Simulation summary

marcasite-type RuN2 (0 0 1) (4.0 Å thick film) was studied in hybrid DFT (HSE06), where its electron work function equals 3.45 eV.
In the lab, undoped WO3 (P21/c) shows a band gap of 2.7 eV. Within DFT (r2SCAN), N_O (site 1 of 3) in WO3 in Pbcm, No. 57 (1 of 24 replaced) is found to have a calculated width of the largest electronic gap close to E_F of 0.738 eV and a calculated gap between the highest occupied and lowest unoccupied levels of 0.738 eV.
Ca3Hg2AsP3 in Cm, No. 8 was studied in DFT (r2SCAN), where its As–neighbour distance averaged over the 6 closest atoms equals 2.877 Å and its P–neighbour distance averaged over the 6 closest atoms equals 2.832 Å.
Within r2SCAN+rVV10, La4PtZn3 in P4/mmm, No. 123 is found to have an average DOS within approximately ±0.4 eV of the Fermi level of 0.825 states/eV per atom.
Cu4HfZrSe6 in Pm, No. 6 was studied in r2SCAN+D3(BJ), where its Hf–neighbour distance averaged over the 10 closest atoms equals 2.783 Å and its Zr–neighbour distance averaged over the 10 closest atoms equals 2.803 Å.
Within r2SCAN+SOC, As_Se (next to 6 Ge) in SnGe5Se3Te3 in Cm, No. 8 (1 of 9 replaced) is found to have a calculated width of the largest electronic gap close to E_F of 0.254 eV and a calculated gap between the highest occupied and lowest unoccupied levels of 0.000 eV.
A neutral Lu vacancy in YLuSc2O6 in R3 (40-atom cell) was studied in r2SCAN+D3(BJ), where its net magnetic moment of the simulation cell (spin only) equals 3 μ_B and its highest spin magnetic moment among all atomic sites equals 0.646 μ_B.
Within DFT (r2SCAN), V_Y (q = 0) (next to 2 Bi, 3 Ga and 10 Y) in Y10Ga3Bi3 in P-62m, No. 189 (32-atom supercell) is found to have an average DOS within approximately ±0.4 eV of the Fermi level of 0.751 states/eV per atom.
Ca_Au (q = 0) in Ca2PtAu in Amm2, No. 38 (24-atom supercell) was studied in hybrid DFT (HSE06), where its average DOS within approximately ±0.4 eV of the Fermi level equals 0.356 states/eV per atom.
Ga2AlSb3 (1 0 0) in Cmc21, No. 36 (19.4 Å thick film) was studied in DFT (r2SCAN), where its surface energy γ equals 0.49 J m⁻².
Within DFT (r2SCAN), Zr3Ru2Sn3 in P-62m, No. 189 is found to have an average volume per atom of 20.1 Å³/atom.
V_In (q = 0) (site 1 of 3) in Ba2Zn3In4Sn in P-4m2, No. 115 (30-atom supercell, elemental reference states) was studied in DFT (PBEsol), where its energy of formation equals 1.39 eV.
Within hybrid DFT (HSE06), Ga_Zn in Ba2Zn2AsSbF2 in P4mm, No. 99 (1 of 8 replaced) is found to have a calculated gap between the highest occupied and lowest unoccupied levels of 0.000 eV.
Within r2SCAN+D3(BJ)-ATM, a neutral Ga-on-C antisite (site 1 of 2) in Hf8Ga2C3N3 in P-3m1 (48-atom cell, from the pure elements) is found to have an energy of formation of 4.96 eV.
Within hybrid DFT (HSE06), Ra2Sn (3 1 1) in Fm-3m, No. 225 (10.2 Å thick film) (remark: doubtful: this k-mesh is coarse for a metal) is found to have an electron work function of 2.31 eV.
Within hybrid DFT (HSE06), MgY2CoC in P4/mmm, No. 123 is found to have an average DOS within approximately ±0.4 eV of the Fermi level of 0.431 states/eV per atom, an arithmetic mean of the Voigt and Reuss shear moduli of 54.20 GPa, a modulus of elasticity (Hill average) of 136.9 GPa, an elastic stiffness c11 of 187.6 GPa, an elastic stiffness c12 of 21.58 GPa and an elastic stiffness c13 of 44.56 GPa.
Within optPBE-vdW, RuCoNi in Pmm2, No. 25 is found to have a calculated bandgap of 0.00 eV.
Within MS0, ZnHgGeTe4 in C2, No. 5 (remark: doubtful: it includes the strain energy of another functional's geometry) is found to have a ΔE_mix vs. I-4 Hg2GeTe4 and I-4 Zn2GeTe4 of 9.663 meV/atom.
Within HISS, a neutral In interstitial in Au2AgIn2 in Pmmn (30-atom cell) is found to have an average DOS within approximately ±0.4 eV of the Fermi level of 0.272 states/eV per atom.
V_Zn (q = 0) in BaZn2AlGe in I4mm, No. 107 (25-atom supercell, elemental reference states) was studied in BEEF-vdW (remark: doubtful: it includes the strain energy of another functional's geometry), where its energy of formation equals 1.06 eV.
Within HISS, Cu2Al (10-10) in P-3m1, No. 164 (10.7 Å thick film) is found to have an electron work function of 4.49 eV.
A neutral Pt vacancy (site 3 of 4) in MoPt9In2 in P4/mmm (24-atom cell) was studied in BEEF-vdW, where its average DOS within approximately ±0.4 eV of the Fermi level equals 0.653 states/eV per atom.
Sc8C2N3 (1 1 0) in C2/m, No. 12 (16.6 Å thick film) was studied in DFT-LDA, where its electron work function equals 2.25 eV.
Within HSEsol, the (100) surface of VO2 in P-1 (9.2 Å film) (remark: doubtful: this k-mesh is coarse for a metal) is found to have an ionization energy of 7.70 eV.
Within hybrid DFT (HSE06), Tl2SeBr6 (1 0 1) in I4/m, No. 87 (17.7 Å thick film) is found to have a surface energy γ of 0.03 J m⁻².
Within r2SCAN+rVV10, As_Mn in L21 MnCo2Ge (As doping level: 25%) is found to have an average DOS within approximately ±0.4 eV of the Fermi level of 0.299 states/eV per atom, a spin polarization P close to the Fermi level of 62.25 %, a net magnetic moment of the simulation cell (spin only) of 18.1 μ_B and a highest spin magnetic moment among all atomic sites of 3.426 μ_B.
orthorhombic YNiO3 (1 0 0) (5.5 Å thick film) was studied in DFT (r2SCAN), where its highest spin magnetic moment among all atomic sites equals 0.829 μ_B.
Cs4Ag2PAs in Amm2, No. 38 was studied in DFT-LDA, where its calculated bandgap equals 0.86 eV.
Within HISS, ZrTi3Co2Ni2Ge4 in Pm, No. 6 is found to have a calculated bandgap of 0.00 eV.
Within TM, Mn_V (q = 0) in Ti3VMn4 in P4/mmm, No. 123 (32-atom supercell) (remark: doubtful: the average over energy may be far from the value at the Fermi level itself, and can even change the other way) is found to have an average DOS within approximately ±0.4 eV of the Fermi level of 0.977 states/eV per atom.
Within DFT (r2SCAN), V_Si (q = 0) (site 2 of 8) in SnGe2Si4 in R3m, No. 160 (42-atom supercell) is found to have an avg. 1NN radial relaxation around the defect (+ outward, − inward) of -0.363 Å and a maximum displacement of a host atom from its unrelaxed position of 0.463 Å.
Te_As (site 1 of 3) in In2Ga3As3Sb2 in Cm, No. 8 (1 of 9 replaced) was studied in DFT (r2SCAN), where its calculated gap between the highest occupied and lowest unoccupied levels equals 0.000 eV.